CsErTa6Cl18 (P-31c) was studied in r2SCAN+rVV10, where its average electron effective mass equals 9.70 m0.
Within DFT (r2SCAN), potassium niobium oxide (#38) is found to have an average electron effective mass of 0.59 m0.
Within r2SCAN+rVV10, RbCu2PuBr6 (#148) is found to have an average electron effective mass of 32.00 m0.
Within r2SCAN+U, CsFeGaF6 (#5) is found to have an average electron effective mass of 0.57 m0.
TiBr3 (P-1) was studied in r2SCAN+U+rVV10, where its average electron effective mass equals 4.30 m0.
Within r2SCAN+rVV10, Pb3CdCl8 (#21) is found to have an average electron effective mass of 0.47 m0.
NaTbF4 (#141) was studied in DFT (r2SCAN), where its average electron effective mass equals 0.56 m0.
Within r2SCAN+rVV10, C7H4BClF3KO (P21/c) is found to have an average electron effective mass of 19.00 m0.
indium antimonate (#14) was studied in DFT (r2SCAN), where its average electron effective mass equals 0.23 m0.
Within r2SCAN+rVV10, C14H15NO5 (P1) is found to have an average electron effective mass of 5.20 m0.
Cd3In2Cl8 (#12) was studied in r2SCAN+rVV10, where its average electron effective mass equals 0.49 m0.
Within DFT (r2SCAN), MgTaF6 (#12) is found to have an average electron effective mass of 18.00 m0.
Within DFT (r2SCAN), BaBiO(BO3) (C2/m) is found to have an average electron effective mass of 0.82 m0.
Within r2SCAN+rVV10, GdH2Cl (#166) is found to have an average electron effective mass of 4.00 m0.
NaAg2AsCl6 (R3) was studied in r2SCAN+rVV10, where its average electron effective mass equals 2.00 m0.
PdP2O7 (#14) was studied in DFT (r2SCAN), where its average electron effective mass equals 0.89 m0.